{"compound": "amorphous InGaZnO4 quenched at 3 K/ps", "system": "O atom (bonded to 2 In and 1 Zn; to 3 In and 1 Ga without the defect; 3.50 Å from the defect) at an O vacancy holding one H (charge -1; as H on metal; the missing O was bonded to 1 In, 1 Ga and 1 Zn; nearest metals Ga at 1.6 Å, In at 1.9 Å, Zn at 1.9 Å, Ga at 3.2 Å and In at 3.5 Å)", "method": "r²SCAN", "remark": "not checked against measurements; a learned potential made the glass; metals trap two of the electrons, and in HSE06 such forms are almost never as stable as charge +1; includes a lasting rearrangement of the glass; without the cell's charged background, about 0.2 eV higher per unit of positive charge; with the core hole its sign may differ", "O 1s binding energy shift in the initial-state approximation, relative to the O mean in the pristine film [eV]": -0.33, "initial-state oxygen 1s core-electron binding energy minus that of the same atom without the defect [eV]": -0.39}
{"compound": "amorphous In-Ga-Zn oxide (In:Ga:Zn = 1:4:1)", "system": "O atom (bonded to 1 In, 2 Ga and 1 Zn; 3.25 Å from the defect) at an O vacancy holding one H (charge -1; as H on metal; the missing O was bonded to 3 Ga; nearest metals Ga at 1.5 Å, Ga at 2.1 Å, Ga at 2.4 Å, Ga at 3.7 Å and Ga at 3.8 Å)", "method": "r²SCAN", "remark": "not checked against measurements; a learned potential made the glass; metals trap two of the electrons, and in HSE06 such forms are almost never as stable as charge +1; without the cell's charged background, about 0.2 eV higher per unit of positive charge; with the core hole its sign may differ", "O 1s binding energy shift in the initial-state approximation, relative to the O mean in the pristine film [eV]": -0.16, "initial-state oxygen 1s core-electron binding energy minus that of the same atom without the defect [eV]": -0.13}
{"compound": "amorphous Ga-Zn-O with Ga:Zn = 5:1", "system": "O atom (bonded to 3 Ga; 2.71 Å from the defect) at an O vacancy with one H 2.1 Å away (charge -1; as H on metal; the missing O was bonded to 3 Ga; the metals nearest to the vacant site are Ga at 1.5 Å, Ga at 1.6 Å, Ga at 2.1 Å, Ga at 3.2 Å and Zn at 3.3 Å)", "method": "r²SCAN", "remark": "not checked against measurements; a learned potential made the glass; metals trap two of the electrons; without the cell's charged background, about 0.2 eV higher per unit of positive charge; with the core hole its sign may differ", "O 1s binding energy shift in the initial-state approximation, relative to the O mean in the pristine film [eV]": 0.08, "initial-state oxygen 1s core-electron binding energy minus that of the same atom without the defect [eV]": -0.19}
{"compound": "amorphous oxide with a metal composition of In:Ga:Zn = 1:2:1", "system": "O atom (bonded to 1 In, 1 Ga and 1 Zn; to 2 In and 1 Ga without the defect; 2.75 Å from the defect) at an O vacancy with two H 2.2 and 4.7 Å away (charge +2; as one H on metal and a hydroxyl; the missing O was bonded to 2 In, 1 Ga and 1 Zn; the metals nearest to the vacant site are Zn at 2.0 Å, Ga at 2.1 Å, In at 2.5 Å, In at 2.9 Å and Ga at 3.2 Å)", "method": "r²SCAN", "remark": "not checked against measurements; a learned potential made the glass; without the cell's charged background, about 0.2 eV higher per unit of positive charge; with the core hole its sign may differ", "O 1s binding energy shift in the initial-state approximation, relative to the O mean in the pristine film [eV]": 0.47, "initial-state oxygen 1s core-electron binding energy minus that of the same atom without the defect [eV]": 0.74}
{"compound": "amorphous In-Zn-O with In:Zn = 1:2", "system": "O atom (bonded to 1 In and 3 Zn; 3.65 Å from the defect) at interstitial H (charge -1; as a hydroxyl; nearest metals Zn at 2.5 Å, Zn at 2.5 Å, In at 2.7 Å, In at 2.9 Å and Zn at 3.0 Å)", "method": "r²SCAN", "remark": "not checked against measurements; a learned potential made the glass; it may ionize in a larger cell; metals trap two of the electrons, and in HSE06 such forms are almost never as stable as charge +1; includes a lasting rearrangement of the glass; without the cell's charged background, about 0.2 eV higher per unit of positive charge; with the core hole its sign may differ", "O 1s binding energy shift in the initial-state approximation, relative to the O mean in the pristine film [eV]": -0.05, "initial-state oxygen 1s core-electron binding energy minus that of the same atom without the defect [eV]": -0.47}
{"compound": "amorphous Ga-Zn oxide (Ga:Zn = 1:1)", "system": "O atom (bonded to 2 Ga and 1 Zn; 2.89 Å from the defect) at an O vacancy holding one H (charge +1; as H on metal; the missing O was bonded to 2 Ga and 1 Zn; nearest metals Ga at 1.8 Å, Zn at 2.1 Å, Ga at 2.8 Å, Zn at 2.9 Å and Ga at 3.2 Å)", "method": "r²SCAN", "remark": "not checked against measurements; a learned potential made the glass; without the cell's charged background, about 0.2 eV higher per unit of positive charge; with the core hole its sign may differ", "O 1s binding energy shift in the initial-state approximation, relative to the O mean in the pristine film [eV]": -0.10, "initial-state oxygen 1s core-electron binding energy minus that of the same atom without the defect [eV]": 0.03}
{"compound": "amorphous oxide with a metal composition of In:Ga:Zn = 5:1:6", "system": "O atom (bonded to 2 In and 2 Zn; 2.83 Å from the defect) at an O vacancy with one H 3.3 Å away (charge -1; as H on metal; the missing O was bonded to 2 In and 2 Zn; the metals nearest to the vacant site are In at 1.6 Å, Zn at 1.8 Å, Zn at 2.0 Å, Zn at 2.3 Å and Zn at 3.6 Å)", "method": "r²SCAN", "remark": "not checked against measurements; a learned potential made the glass; it may ionize in a larger cell; metals trap two of the electrons, and in HSE06 such forms are almost never as stable as charge +1; without the cell's charged background, about 0.2 eV higher per unit of positive charge; with the core hole its sign may differ", "O 1s binding energy shift in the initial-state approximation, relative to the O mean in the pristine film [eV]": -0.31, "initial-state oxygen 1s core-electron binding energy minus that of the same atom without the defect [eV]": -0.39}
{"compound": "amorphous Ga-Zn-O with Ga:Zn = 2:1", "system": "O atom (bonded to 2 Ga and 1 Zn; 3.83 Å from the defect) at interstitial H (charge +1; as a hydroxyl; nearest metals Zn at 2.4 Å, Zn at 2.5 Å, Ga at 2.6 Å, Zn at 2.7 Å and Ga at 3.0 Å)", "method": "r²SCAN", "remark": "not checked against measurements; a learned potential made the glass; includes a lasting rearrangement of the glass; without the cell's charged background, about 0.2 eV higher per unit of positive charge; with the core hole its sign may differ", "O 1s binding energy shift in the initial-state approximation, relative to the O mean in the pristine film [eV]": 0.22, "initial-state oxygen 1s core-electron binding energy minus that of the same atom without the defect [eV]": 0.37}
{"compound": "amorphous In-Zn-O with In:Zn = 1:3", "system": "O atom (bonded to 2 In and 2 Zn; 3.23 Å from the defect) at an O vacancy (charge +2; the missing O was bonded to 2 In and 2 Zn; nearest metals Zn at 2.1 Å, Zn at 2.5 Å, In at 2.5 Å, Zn at 2.9 Å and In at 2.9 Å)", "method": "r²SCAN", "remark": "not checked against measurements; a learned potential made the glass; includes a lasting rearrangement of the glass; without the cell's charged background, about 0.2 eV higher per unit of positive charge; with the core hole its sign may differ", "O 1s binding energy shift in the initial-state approximation, relative to the O mean in the pristine film [eV]": 0.32, "initial-state oxygen 1s core-electron binding energy minus that of the same atom without the defect [eV]": 0.38}
{"compound": "amorphous oxide with a metal composition of In:Ga:Zn = 2:1:3", "system": "O atom (bonded to 1 In and 3 Zn; 3.39 Å from the defect) at an O vacancy (charge +2; the missing O was bonded to 2 In and 2 Zn; nearest metals In at 2.4 Å, In at 2.4 Å, Zn at 2.6 Å, Zn at 3.4 Å and Zn at 3.5 Å)", "method": "r²SCAN", "remark": "not checked against measurements; a learned potential made the glass; without the cell's charged background, about 0.2 eV higher per unit of positive charge; with the core hole its sign may differ", "O 1s binding energy shift in the initial-state approximation, relative to the O mean in the pristine film [eV]": 0.40, "initial-state oxygen 1s core-electron binding energy minus that of the same atom without the defect [eV]": 0.25}
{"compound": "amorphous oxide with a metal composition of In:Ga:Zn = 4:1:1", "system": "O atom (bonded to 3 In; 3.71 Å from the defect) at an O vacancy with one H 4.2 Å away (charge -1; as H on metal; the missing O was bonded to 1 In and 2 Ga; the metals nearest to the vacant site are Zn at 1.7 Å, In at 1.8 Å, In at 2.3 Å, In at 2.4 Å and Ga at 3.5 Å)", "method": "r²SCAN", "remark": "not checked against measurements; a learned potential made the glass; metals trap two of the electrons, and in HSE06 such forms are almost never as stable as charge +1; without the cell's charged background, about 0.2 eV higher per unit of positive charge; with the core hole its sign may differ", "O 1s binding energy shift in the initial-state approximation, relative to the O mean in the pristine film [eV]": 0.04, "initial-state oxygen 1s core-electron binding energy minus that of the same atom without the defect [eV]": 0.10}
{"compound": "amorphous In-Zn-O with In:Zn = 2:1", "system": "O atom (of a hydroxyl; neighbours In at 2.08 Å (which has 5 O), In at 2.10 Å (5 O); H at 0.997 Å; 1.0 Å from the defect) at interstitial H (charge +1; as a hydroxyl; nearest metals Zn at 2.5 Å, In at 2.6 Å, In at 2.7 Å, In at 3.1 Å and Zn at 3.1 Å)", "method": "r²SCAN", "remark": "not checked against measurements; a learned potential made the glass; includes a lasting rearrangement of the glass; without the cell's charged background, about 0.2 eV higher per unit of positive charge; with the core hole its sign may differ", "O 1s binding energy shift in the initial-state approximation, relative to the O mean in the pristine film [eV]": 0.32, "initial-state oxygen 1s core-electron binding energy minus that of the same atom without the defect [eV]": 0.50}
{"compound": "amorphous oxide with a metal composition of In:Ga:Zn = 3:2:1", "system": "O atom (bonded to 2 In and 2 Ga; 2.94 Å from the defect) at interstitial H (charge -1; as a hydroxyl; nearest metals Ga at 2.4 Å, In at 2.7 Å, Ga at 2.8 Å, Ga at 3.0 Å and Ga at 3.0 Å)", "method": "r²SCAN", "remark": "not checked against measurements; a learned potential made the glass; metals trap two of the electrons, and in HSE06 such forms are almost never as stable as charge +1; without the cell's charged background, about 0.2 eV higher per unit of positive charge; with the core hole its sign may differ", "O 1s binding energy shift in the initial-state approximation, relative to the O mean in the pristine film [eV]": -0.41, "initial-state oxygen 1s core-electron binding energy minus that of the same atom without the defect [eV]": -0.77}
{"compound": "amorphous Ga-Zn-O with Ga:Zn = 1:2", "system": "O atom (bonded to 2 Ga and 2 Zn; 3.75 Å from the defect) at interstitial H (charge -1; as a hydroxyl; nearest metals Zn at 2.4 Å, Zn at 2.5 Å, Ga at 2.6 Å, Zn at 2.7 Å and Ga at 3.2 Å)", "method": "r²SCAN", "remark": "not checked against measurements; a learned potential made the glass; the structure isn't a minimum in HSE06; metals trap two of the electrons, and in HSE06 such forms are almost never as stable as charge +1; includes a lasting rearrangement of the glass; without the cell's charged background, about 0.2 eV higher per unit of positive charge; with the core hole its sign may differ", "O 1s binding energy shift in the initial-state approximation, relative to the O mean in the pristine film [eV]": 0.43, "initial-state oxygen 1s core-electron binding energy minus that of the same atom without the defect [eV]": 0.31}
{"compound": "amorphous oxide with a metal composition of In:Ga:Zn = 1:1:2", "system": "O atom (bonded to 2 In and 2 Zn; 3.15 Å from the defect) at an O vacancy holding one H (charge -1; as H on metal; the missing O was bonded to 1 In, 1 Ga and 1 Zn; nearest metals Ga at 1.7 Å, In at 2.2 Å, Zn at 2.4 Å, Zn at 3.1 Å and Zn at 3.2 Å)", "method": "r²SCAN", "remark": "not checked against measurements; a learned potential made the glass; it may ionize in a larger cell; metals trap two of the electrons, and in HSE06 such forms are almost never as stable as charge +1; without the cell's charged background, about 0.2 eV higher per unit of positive charge; with the core hole its sign may differ", "O 1s binding energy shift in the initial-state approximation, relative to the O mean in the pristine film [eV]": -0.02, "initial-state oxygen 1s core-electron binding energy minus that of the same atom without the defect [eV]": 0.07}
{"compound": "amorphous In-Ga-O with In:Ga = 1:1", "system": "interstitial H (charge -1)", "method": "r²SCAN", "remark": "not checked against measurements; a learned potential made the glass; without the cell's charged background, about 0.2 eV higher per unit of positive charge; with the core hole its sign may differ; some sites include a lasting rearrangement of the glass; most sites probably have a lower form", "initial-state O 1s binding energy shift (averaged over O atoms within 4 Å of the defect, relative to the same atoms in the defect-free structure, mean of 32 sites) [eV]": -0.11, "initial-state O 1s core-electron binding energy shift (ΔCEBE) from the same atoms in the defect-free host, averaged over O within 4 Å of the defect, minimum of 32 sites sampled [eV]": -0.30, "initial-state O 1s core-level shift (CLS) in binding energy, averaged over O within a 4 Å radius of the defect versus the same atoms in the pristine host, highest among 32 defect sites [eV]": 0.16}
{"compound": "amorphous In-Zn oxide (In:Zn = 5:1)", "system": "O atom (of a hydroxyl; neighbours Zn at 2.17 Å (which has 4 O), In at 2.20 Å (5 O), In at 2.34 Å (3 O); H at 1.009 Å; 1.01 Å from the defect) at interstitial H (charge -1; as a hydroxyl; nearest metals Zn at 2.2 Å, In at 2.4 Å, In at 2.5 Å, In at 2.7 Å and In at 3.1 Å)", "method": "r²SCAN", "remark": "not checked against measurements; a learned potential made the glass; the structure isn't a minimum in HSE06; it may ionize in a larger cell; metals trap two of the electrons, and in HSE06 such forms are almost never as stable as charge +1; includes a lasting rearrangement of the glass; without the cell's charged background, about 0.2 eV higher per unit of positive charge; with the core hole its sign may differ", "O 1s binding energy shift in the initial-state approximation, relative to the O mean in the pristine film [eV]": 0.76, "initial-state oxygen 1s core-electron binding energy minus that of the same atom without the defect [eV]": 1.08}
{"compound": "amorphous In-Ga oxide (In:Ga = 1:5)", "system": "O atom (bonded to 1 In and 2 Ga; 3.91 Å from the defect) at interstitial H (charge +1; as a hydroxyl; nearest metals Ga at 2.3 Å, Ga at 2.6 Å, Ga at 2.8 Å, Ga at 2.8 Å and Ga at 2.8 Å)", "method": "r²SCAN", "remark": "not checked against measurements; a learned potential made the glass; without the cell's charged background, about 0.2 eV higher per unit of positive charge; with the core hole its sign may differ", "O 1s binding energy shift in the initial-state approximation, relative to the O mean in the pristine film [eV]": 0.11, "initial-state oxygen 1s core-electron binding energy minus that of the same atom without the defect [eV]": 0.26}
{"compound": "amorphous In-Ga-Zn oxide (In:Ga:Zn = 2:3:1)", "system": "O atom (neighbours Ga at 1.89 Å (which has 4 O), Ga at 1.92 Å (4 O), Zn at 2.10 Å (4 O); 1.84 Å from the defect) at an O vacancy holding one H (charge +1; as H on metal; the missing O was bonded to 2 Ga and 1 Zn; nearest metals Ga at 1.7 Å, Zn at 2.2 Å, Ga at 2.2 Å, Zn at 2.8 Å and Ga at 3.2 Å)", "method": "r²SCAN", "remark": "not checked against measurements; a learned potential made the glass; includes a lasting rearrangement of the glass; without the cell's charged background, about 0.2 eV higher per unit of positive charge; with the core hole its sign may differ", "O 1s binding energy shift in the initial-state approximation, relative to the O mean in the pristine film [eV]": 1.02, "initial-state oxygen 1s core-electron binding energy minus that of the same atom without the defect [eV]": 0.75}
{"compound": "amorphous In-Zn-O with In:Zn = 1:1", "system": "O atom (bonded to 2 In and 2 Zn; 3.57 Å from the defect) at interstitial H (charge -1; as a hydroxyl; nearest metals Zn at 2.4 Å, Zn at 2.5 Å, Zn at 2.6 Å, Zn at 2.8 Å and In at 3.3 Å)", "method": "r²SCAN", "remark": "not checked against measurements; a learned potential made the glass; it may ionize in a larger cell; metals trap two of the electrons, and in HSE06 such forms are almost never as stable as charge +1; without the cell's charged background, about 0.2 eV higher per unit of positive charge; with the core hole its sign may differ", "O 1s binding energy shift in the initial-state approximation, relative to the O mean in the pristine film [eV]": -0.09, "initial-state oxygen 1s core-electron binding energy minus that of the same atom without the defect [eV]": -0.14}
{"compound": "amorphous oxide with a metal composition of In:Ga:Zn = 1:3:6", "system": "O atom (bonded to 1 Ga and 2 Zn; 3.55 Å from the defect) at an O vacancy (charge +2; the missing O was bonded to 1 Ga and 3 Zn; nearest metals Ga at 2.0 Å, Zn at 2.1 Å, Zn at 2.7 Å, Zn at 2.8 Å and Ga at 3.4 Å)", "method": "r²SCAN", "remark": "not checked against measurements; a learned potential made the glass; without the cell's charged background, about 0.2 eV higher per unit of positive charge; with the core hole its sign may differ", "O 1s binding energy shift in the initial-state approximation, relative to the O mean in the pristine film [eV]": 0.28, "initial-state oxygen 1s core-electron binding energy minus that of the same atom without the defect [eV]": 0.08}
{"compound": "amorphous oxide with a metal composition of In:Ga:Zn = 3:1:1", "system": "O atom (bonded to 4 In; 3.23 Å from the defect) at an O vacancy with one H 2.9 Å away (charge -1; as H on metal; the missing O was bonded to 2 In, 1 Ga and 1 Zn; the metals nearest to the vacant site are In at 1.4 Å, Ga at 1.7 Å, In at 2.5 Å, Zn at 2.5 Å and In at 3.6 Å)", "method": "r²SCAN", "remark": "not checked against measurements; a learned potential made the glass; metals trap two of the electrons, and in HSE06 such forms are almost never as stable as charge +1; without the cell's charged background, about 0.2 eV higher per unit of positive charge; with the core hole its sign may differ", "O 1s binding energy shift in the initial-state approximation, relative to the O mean in the pristine film [eV]": -0.37, "initial-state oxygen 1s core-electron binding energy minus that of the same atom without the defect [eV]": -0.18}
{"compound": "amorphous In-Zn oxide (In:Zn = 1:5)", "system": "O atom (bonded to 4 Zn; 3.71 Å from the defect) at interstitial H (charge -1; as a hydroxyl; nearest metals Zn at 2.2 Å, Zn at 2.3 Å, Zn at 2.4 Å, Zn at 2.4 Å and Zn at 2.5 Å)", "method": "r²SCAN", "remark": "not checked against measurements; a learned potential made the glass; metals trap two of the electrons, and in HSE06 such forms are almost never as stable as charge +1; includes a lasting rearrangement of the glass; without the cell's charged background, about 0.2 eV higher per unit of positive charge; with the core hole its sign may differ", "O 1s binding energy shift in the initial-state approximation, relative to the O mean in the pristine film [eV]": 0.06, "initial-state oxygen 1s core-electron binding energy minus that of the same atom without the defect [eV]": -0.06}
{"compound": "amorphous In-Ga oxide (In:Ga = 2:1)", "system": "O atom (bonded to 2 In and 1 Ga; to 3 In and 1 Ga without the defect; 3.68 Å from the defect) at an O vacancy holding two H (charge +2; as one H on metal and a hydroxyl; the missing O was bonded to 2 In and 1 Ga; nearest metals Ga at 1.9 Å, In at 2.2 Å, In at 2.2 Å, In at 3.4 Å and In at 3.7 Å)", "method": "r²SCAN", "remark": "not checked against measurements; a learned potential made the glass; without the cell's charged background, about 0.2 eV higher per unit of positive charge; with the core hole its sign may differ", "O 1s binding energy shift in the initial-state approximation, relative to the O mean in the pristine film [eV]": 0.07, "initial-state oxygen 1s core-electron binding energy minus that of the same atom without the defect [eV]": 0.04}